{"compound": "AgCuHgGeTe4", "space_group": "I-4, No. 82", "method": "r2SCAN", "mean atomic volume [Å³ per atom]": 30.4}
{"compound": "Ti3SnO7", "space_group": "P21/m", "method": "HSE06", "mean atomic volume [Å³ per atom]": 11.9}
{"compound": "AgTaO3", "space_group": "R-3c", "method": "TASK", "computed difference between the minimum direct gap and the fundamental gap with the TASK functional [eV]": 0.08}
{"compound": "CdGeTe2", "space_group": "P3m1, No. 156", "method": "r2SCAN+rVV10", "E_form [eV per atom]": -0.23}